[r²SCAN+rVV10] As2Se3 (amorphous), reaction As-Se + H2 → As-H + H-Se of one molecule with one As-Se bond, transition state for one 2.44 Å As–Se bond chosen for a low TS energy, attacked As bonded to 3 Se, leaving Se bonded to 2 As with a bond angle of 84° (remark: a learned potential made the glass; other bonds change too): imaginary wavenumber ν̃‡ with the spectator glass atoms fixed = 120 1/cm, distance of the departing selenium atom from the attacked arsenic atom = 4.21 Å, As–H distance (attacked atom to the molecule's attacking atom) = 2.00 Å, distance between the attacking H of the molecule and the transferred H = 0.82 Å, d(Se_leaving–H_transferred) = 2.05 Å
[r²SCAN+rVV10] hydrogenated amorphous carbon (a-C:H) with 36% H (modelled as C96H54), reaction C=C + HCl → C(Cl)-CH of one molecule with one C=C bond, at one 1.37 Å bond picked for a low product, with the attacked C bonded to 1 H and 2 C, and the double bond's other C to 3 C at angles of 108° and 127° to the bond, at the transition state (remark: the glass is a bond-switching model; the highest of 2 saddles): imaginary wavenumber ν̃‡ with the spectator glass atoms fixed = 281 1/cm, distance from the attacked C to the double bond's other C = 1.50 Å, d(C–Cl) between the attacked atom and the Cl from the molecule = 2.39 Å, separation between the incoming molecule's Cl and the transferred H = 2.47 Å, distance from the double bond's other C to the transferred H = 1.15 Å
[r²SCAN+rVV10] GeS2 (amorphous), reaction S-S + HCl → S-Cl + H-S of one molecule with one S-S bond, at one 2.06 Å bond picked as typical, with the attacked S bonded to 1 S and 1 Ge, and the leaving S to 1 S and 1 Ge at an angle of 95° to the bond, at the transition state (remark: a learned potential made the glass; other bonds change too; the highest of 2 saddles): imaginary wavenumber ν̃‡ with the spectator glass atoms fixed = 899 1/cm, distance d between the S at the site of attack and the leaving S = 2.73 Å, d(S–Cl) between the attacked atom and the Cl from the molecule = 2.11 Å, separation between the incoming molecule's Cl and the transferred H = 3.17 Å, d(S_leaving–H_transferred) = 1.84 Å
[r²SCAN+rVV10] SnO2 (amorphous), reaction Sn-O + CH3OH → Sn-OCH3 + H-O of one molecule with one Sn-O bond, at one 2.09 Å bond picked for a low product, with the attacked Sn bonded to 6 O, and the leaving O to 3 Sn at angles of 106° and 124° to the bond, at the transition state (remark: a learned potential made the glass; a higher saddle may lie on the way): imaginary wavenumber ν̃‡ with the spectator glass atoms fixed = 606 1/cm, distance of the departing oxygen atom from the attacked tin atom = 2.86 Å, d(Sn–O) between the attacked atom and the O from the molecule = 2.18 Å, separation between the incoming molecule's O and the transferred H = 0.98 Å, d(O_leaving–H_transferred) = 1.75 Å
[r²SCAN+rVV10] Al3O3N (amorphous), reaction Al-N + NH3 → Al-NH2 + H-N of one molecule with one Al-N bond, at one 2.04 Å bond picked for a low transition state, with the attacked Al bonded to 1 O and 3 N, and the leaving N to 4 Al at angles of 107°, 110° and 112° to the bond, at the transition state (remark: a learned potential made the glass; other bonds change too): imaginary wavenumber ν̃‡ with the spectator glass atoms fixed = 490 1/cm, distance of the departing nitrogen atom from the attacked aluminum atom = 3.49 Å, d(Al–N) between the attacked atom and the N from the molecule = 1.84 Å, separation between the incoming molecule's N and the transferred H = 1.24 Å, d(N_leaving–H_transferred) = 1.30 Å
[r²SCAN+rVV10] amorphous SiOₓ with x = 1.75 (modelled as Si40O70), reaction Si-O + HBr → Si-Br + H-O of one molecule with one Si-O bond, at one 1.63 Å bond picked as typical, with the attacked Si bonded to 3 O and 1 Si, and the leaving O to 2 Si at an angle of 147° to the bond, at the transition state (remark: the glass is a bond-switching model; the attacked bond doesn't fully break; a higher saddle may lie on the way): imaginary wavenumber ν̃‡ with the spectator glass atoms fixed = 558 1/cm, distance of the departing oxygen atom from the attacked silicon atom = 1.78 Å, d(Si–Br) between the attacked atom and the Br from the molecule = 2.92 Å, separation between the incoming molecule's Br and the transferred H = 1.72 Å, d(O_leaving–H_transferred) = 1.23 Å
[r²SCAN+rVV10] InGaZnO4 (amorphous), reaction In-O + H2 → In-H + H-O of one molecule with one In-O bond, at one 2.09 Å bond picked for a low transition state, with the attacked In bonded to 5 O, and the leaving O to 1 Zn and 2 In at angles of 93° and 132° to the bond, at the transition state (remark: a learned potential made the glass; other bonds change too; reducing the cations instead may be far more favourable): imaginary wavenumber ν̃‡ with the spectator glass atoms fixed = 416 1/cm, distance of the departing oxygen atom from the attacked indium atom = 3.50 Å, In–H distance (attacked atom to the molecule's attacking atom) = 2.06 Å, distance between the attacking H of the molecule and the transferred H = 0.86 Å, d(O_leaving–H_transferred) = 1.45 Å
[r²SCAN+rVV10] organosilicate glass (SiCOH) with CH3/Si = 1 (Si22C22O33H66 model), reaction Si-CH3 + H2S → Si-SH + CH4 of one molecule with one Si-CH3 bond, at one 1.84 Å bond picked as typical, with the attacked Si bonded to O at 1.62, O at 1.63, O at 1.63 and C at 1.84 Å, and the leaving C to 3 H and 1 Si at angles of 111°, 111° and 111° to the bond, at the transition state (remark: the glass is a bond-switching model): imaginary wavenumber ν̃‡ with the spectator glass atoms fixed = 588 1/cm, distance of the departing carbon atom from the attacked silicon atom = 2.17 Å, d(Si–S) between the attacked atom and the S from the molecule = 2.61 Å, separation between the incoming molecule's S and the transferred H = 1.84 Å, d(C_leaving–H_transferred) = 1.26 Å
[r²SCAN+rVV10] Si4O5N2 (amorphous), reaction Si-N + HBr → Si-Br + H-N of one molecule with one Si-N bond, TS, representative 1.73 Å bond, attacked Si with 2 O + 2 N neighbours, leaving N with 3 Si neighbours at 107° and 129° to the bond (remark: a learned potential made the glass; the highest of 2 saddles; the attacked bond doesn't fully break): imaginary wavenumber ν̃‡ with the spectator glass atoms fixed = 603 1/cm, distance of the departing nitrogen atom from the attacked silicon atom = 1.81 Å, d(Si–Br) between the attacked atom and the Br from the molecule = 2.95 Å, separation between the incoming molecule's Br and the transferred H = 1.85 Å, d(N_leaving–H_transferred) = 1.22 Å
[r²SCAN+rVV10] amorphous ZrO2, reaction Zr-O + H2S → Zr-SH + H-O of one molecule with one Zr-O bond, at one 1.96 Å bond picked for a low product, with the attacked Zr bonded to 6 O, and the leaving O to 2 Zr at an angle of 146° to the bond, at the transition state (remark: a learned potential made the glass; other bonds change too): imaginary wavenumber ν̃‡ with the spectator glass atoms fixed = 386 1/cm, distance of the departing oxygen atom from the attacked zirconium atom = 2.26 Å, d(Zr–S) between the attacked atom and the S from the molecule = 2.77 Å, separation between the incoming molecule's S and the transferred H = 1.45 Å, d(O_leaving–H_transferred) = 1.40 Å
[r²SCAN+rVV10] B- and P-doped silica glass with B:P:Si = 3:2:14 (simulated as Si28B6P4O75), reaction Si-O + H2S → Si-SH + H-O of one molecule with one Si-O bond, at the saddle point for breaking a typical 1.61 Å bond between the Si under attack (4 O neighbors) and the leaving O (2 Si neighbors, bond angle 150°) (remark: the glass is a bond-switching model): imaginary wavenumber ν̃‡ with the spectator glass atoms fixed = 200 1/cm, distance of the departing oxygen atom from the attacked silicon atom = 1.85 Å, d(Si–S) between the attacked atom and the S from the molecule = 2.37 Å, separation between the incoming molecule's S and the transferred H = 1.79 Å, d(O_leaving–H_transferred) = 1.09 Å
[r²SCAN+rVV10] GeSe (amorphous), reaction Ge-Se + HF → Ge-F + H-Se of one molecule with one Ge-Se bond, at one 2.37 Å bond picked as typical, with the attacked Ge bonded to 2 Se and 2 Ge, and the leaving Se to 2 Ge at an angle of 107° to the bond, at the transition state (remark: a learned potential made the glass): imaginary wavenumber ν̃‡ with the spectator glass atoms fixed = 43 1/cm, distance of the departing selenium atom from the attacked germanium atom = 2.52 Å, d(Ge–F) between the attacked atom and the F from the molecule = 2.33 Å, separation between the incoming molecule's F and the transferred H = 2.12 Å, d(Se_leaving–H_transferred) = 1.48 Å